DFT results

With r²SCAN+rVV10, we obtain for Ag2CdSnSe2S2 [C2] a Sn 5p PDOS per atom integrated over occupied states of 2.0, a Se 4p PDOS per atom integrated over occupied states of 4.8, a barycentre of the filled part of the Se 4p band referenced to the valence band edge Ev of -2.76 eV, a S 3p PDOS per atom integrated over occupied states of 4.9 and a barycentre of the filled part of the S 3p band referenced to the valence band edge Ev of -3.22 eV.
Calculations on TlCuInF6 [Imma] with r²SCAN+U yield an In 5s PDOS per atom integrated over occupied states of 0.4, a barycentre of the filled part of the In 5s band referenced to the valence band edge Ev of -5.58 eV, an In 5p PDOS per atom integrated over occupied states of 0.5, a barycentre of the filled part of the In 5p band referenced to the valence band edge Ev of -3.89 eV, a F 2p PDOS per atom integrated over occupied states of 5.6 and a barycentre of the filled part of the F 2p band referenced to the valence band edge Ev of -2.96 eV.
With DFT (r2SCAN), we obtain for BaTeO3 [P21/c] a Ba 5p PDOS per atom integrated over occupied states of 5.9, a barycentre of the filled part of the Ba 5p band referenced to the valence band edge Ev of -10.34 eV, a Te 5s PDOS per atom integrated over occupied states of 1.2, a barycentre of the filled part of the Te 5s band referenced to the valence band edge Ev of -7.60 eV, a Te 5p PDOS per atom integrated over occupied states of 2.0 and a barycentre of the filled part of the Te 5p band referenced to the valence band edge Ev of -3.58 eV.
With DFT (r2SCAN), we obtain for Ba2Pt3Zn6 [P-62m] a Ba 5p PDOS per atom integrated over occupied states of 6.0, a Ba 5p-band center vs. EF (occupied states) of -13.35 eV, a Pt 5d PDOS per atom integrated over occupied states of 9.5, a Pt 5d-band center vs. EF (occupied states) of -3.02 eV, a Zn 3d PDOS per atom integrated over occupied states of 10 and a Zn 3d-band center vs. EF (occupied states) of -7.39 eV.
Calculations on C8H21NO4S [P-1] with r²SCAN+rVV10 yield a N 2p PDOS per atom integrated over occupied states of 3.8, a barycentre of the filled part of the N 2p band referenced to the valence band edge Ev of -6.79 eV, a S 3p PDOS per atom integrated over occupied states of 1.3 and a barycentre of the filled part of the S 3p band referenced to the valence band edge Ev of -5.95 eV.
Calculations on Rb2Se2 [P-62m] with r²SCAN+rVV10 yield a Rb 4p PDOS per atom integrated over occupied states of 6.0, a barycentre of the filled part of the Rb 4p band referenced to the valence band edge Ev of -10.85 eV, a Se 4p PDOS per atom integrated over occupied states of 4.8 and a barycentre of the filled part of the Se 4p band referenced to the valence band edge Ev of -1.65 eV.
Calculations on Tl2MnGaO6 [P1] with DFT (r2SCAN) yield a Ga 4s PDOS per atom integrated over occupied states of 0.5, a barycentre of the filled part of the Ga 4s band referenced to the valence band edge Ev of -7.04 eV, a Ga 4p PDOS per atom integrated over occupied states of 0.7, a barycentre of the filled part of the Ga 4p band referenced to the valence band edge Ev of -5.18 eV, an O 2p PDOS per atom integrated over occupied states of 4.9 and a barycentre of the filled part of the O 2p band referenced to the valence band edge Ev of -3.66 eV.
Calculations on Bi2VSe4 [C2/m] with r²SCAN+rVV10 yield a Bi 6s PDOS per atom integrated over occupied states of 1.9, a barycentre of the filled part of the Bi 6s band referenced to the valence band edge Ev of -11.40 eV, a Bi 6p PDOS per atom integrated over occupied states of 2.3, a V 3d PDOS per atom integrated over occupied states of 3.8, a barycentre of the filled part of the V 3d band referenced to the valence band edge Ev of -1.17 eV and a Se 4p PDOS per atom integrated over occupied states of 4.6.
Calculations on C8H22Br2Si3 [C2/c] with r²SCAN+rVV10 yield a Si 3p PDOS per atom integrated over occupied states of 2.2, a C 2p PDOS per atom integrated over occupied states of 3.6, a barycentre of the filled part of the C 2p band referenced to the valence band edge Ev of -3.94 eV, a H 1s PDOS per atom integrated over occupied states of 0.7, a barycentre of the filled part of the H 1s band referenced to the valence band edge Ev of -5.63 eV and a Br 4p PDOS per atom integrated over occupied states of 5.2.
With r²SCAN+rVV10, we obtain for Sr3GeS4 [Pmn21] a Ge 4s PDOS per atom integrated over occupied states of 1.8, a barycentre of the filled part of the Ge 4s band referenced to the valence band edge Ev of -6.31 eV, a Ge 4p PDOS per atom integrated over occupied states of 2.0, a S 3p PDOS per atom integrated over occupied states of 5.2 and a barycentre of the filled part of the S 3p band referenced to the valence band edge Ev of -2.05 eV.
With r²SCAN+rVV10, we obtain for C12H9Ag3As2N2O12 [P-1] an As 4p PDOS per atom integrated over occupied states of 1.4, a barycentre of the filled part of the As 4p band referenced to the valence band edge Ev of -5.99 eV, an O 2p PDOS per atom integrated over occupied states of 4.7, a barycentre of the filled part of the O 2p band referenced to the valence band edge Ev of -4.53 eV, a N 2p PDOS per atom integrated over occupied states of 1.8 and a barycentre of the filled part of the N 2p band referenced to the valence band edge Ev of -9.25 eV.
Calculations on TaNi9Ge2 [P4/mmm] with DFT (r2SCAN) yield a Ge 4p PDOS per atom integrated over occupied states of 3.1 and a Ge 4p-band center vs. EF (occupied states) of -5.14 eV.
With r²SCAN+rVV10, we obtain for K2LiGdCl6 [Fm-3m] a K 3p PDOS per atom integrated over occupied states of 6.0, a barycentre of the filled part of the K 3p band referenced to the valence band edge Ev of -11.79 eV, a Gd 5d PDOS per atom integrated over occupied states of 1.8, a Gd 4f PDOS per atom integrated over occupied states of 7.1, a barycentre of the filled part of the Gd 4f band referenced to the valence band edge Ev of -2.77 eV and a Cl 3p PDOS per atom integrated over occupied states of 5.6.
With DFT (r2SCAN), we obtain for Ca2Pt4AuGe3 [P-4m2] a Pt 5d PDOS per atom integrated over occupied states of 9.1, a Pt 5d-band center vs. EF (occupied states) of -3.73 eV, an Au 5d PDOS per atom integrated over occupied states of 9.7, an Au 5d-band center vs. EF (occupied states) of -4.69 eV, a Ge 4s PDOS per atom integrated over occupied states of 1.6 and a Ge 4s-band center vs. EF (occupied states) of -9.23 eV.
Calculations on Mg2Pt2Al [C2/c] with DFT (r2SCAN) yield a Pt 5d PDOS per atom integrated over occupied states of 9.3, a Pt 5d-band center vs. EF (occupied states) of -3.74 eV, an Al 3p PDOS per atom integrated over occupied states of 2.6 and an Al 3p-band center vs. EF (occupied states) of -3.71 eV.
With DFT (r2SCAN), we obtain for NiPdGe [P4/nmm] a Ni 3d PDOS per atom integrated over occupied states of 8.9, a Ni 3d-band center vs. EF (occupied states) of -2.41 eV, a Pd 4d PDOS per atom integrated over occupied states of 9.3, a Pd 4d-band center vs. EF (occupied states) of -3.81 eV, a Ge 4s PDOS per atom integrated over occupied states of 1.5 and a Ge 4s-band center vs. EF (occupied states) of -9.99 eV.
Calculations on FeCl6 [P-1] with r²SCAN+U+rVV10 yield a Fe 3d PDOS per atom integrated over occupied states of 5.8, a barycentre of the filled part of the Fe 3d band referenced to the valence band edge Ev of -6.11 eV, a Cl 3p PDOS per atom integrated over occupied states of 5.2 and a barycentre of the filled part of the Cl 3p band referenced to the valence band edge Ev of -2.18 eV.
With DFT (r2SCAN), we obtain for Zr2ZnGe [P21/m] a Ge 4p PDOS per atom integrated over occupied states of 3.4 and a Ge 4p-band center vs. EF (occupied states) of -2.83 eV.
With DFT (r2SCAN), we obtain for Sc4NS3 [Cmmm] a Sc 3d PDOS per atom integrated over occupied states of 1.7, a Sc 3d-band center vs. EF (occupied states) of -3.41 eV, a N 2p PDOS per atom integrated over occupied states of 4.3, a N 2p-band center vs. EF (occupied states) of -4.41 eV, a S 3p PDOS per atom integrated over occupied states of 4.8 and a S 3p-band center vs. EF (occupied states) of -5.34 eV.
With DFT (r2SCAN), we obtain for NbVCAs [P-3m1] an As 4s PDOS per atom integrated over occupied states of 1.6, an As 4s-band center vs. EF (occupied states) of -11.93 eV, an As 4p PDOS per atom integrated over occupied states of 3.6 and an As 4p-band center vs. EF (occupied states) of -4.10 eV.
Calculations on MgNb2O6 [P21/c] with DFT (r2SCAN) yield a Nb 4d PDOS per atom integrated over occupied states of 2.5, a barycentre of the filled part of the Nb 4d band referenced to the valence band edge Ev of -3.45 eV, an O 2p PDOS per atom integrated over occupied states of 4.9 and a barycentre of the filled part of the O 2p band referenced to the valence band edge Ev of -2.07 eV.
With r²SCAN+rVV10, we obtain for RbAgNpSe3 [Cmcm] a Rb 4p PDOS per atom integrated over occupied states of 6.0, a barycentre of the filled part of the Rb 4p band referenced to the valence band edge Ev of -10.59 eV, an Ag 4d PDOS per atom integrated over occupied states of 9.7, a barycentre of the filled part of the Ag 4d band referenced to the valence band edge Ev of -3.83 eV, a Np 6d PDOS per atom integrated over occupied states of 2.3 and a Np 5f PDOS per atom integrated over occupied states of 4.0.
With DFT (r2SCAN), we obtain for Ir2SnSb [Pmc21] an Ir 5d PDOS per atom integrated over occupied states of 8.2, an Ir 5d-band center vs. EF (occupied states) of -2.84 eV, a Sn 5s PDOS per atom integrated over occupied states of 1.4, a Sn 5s-band center vs. EF (occupied states) of -8.07 eV, a Sn 5p PDOS per atom integrated over occupied states of 2.6 and a Sn 5p-band center vs. EF (occupied states) of -3.98 eV.
Calculations on TiWMn2 [P4/mmm] with DFT (r2SCAN) yield a Ti 3d PDOS per atom integrated over occupied states of 2.9, a Ti 3d-band center vs. EF (occupied states) of -2.09 eV, a W 5d PDOS per atom integrated over occupied states of 4.9, a W 5d-band center vs. EF (occupied states) of -3.38 eV, a Mn 3d PDOS per atom integrated over occupied states of 6.0 and a Mn 3d-band center vs. EF (occupied states) of -1.97 eV.